We ran DFT (PBE) on scandium aluminum gallium oxide (Sc₄Al₃GaO₁₂) (R3, no. 146) (remark: doubtful) and found that its effective mass of electrons is 1.52 m_e.
We ran revPBE+D3(BJ) on a sheet of MgPb3I8 (P2/m) (1 layer) and found that its effective mass of electrons is 0.32 m_e.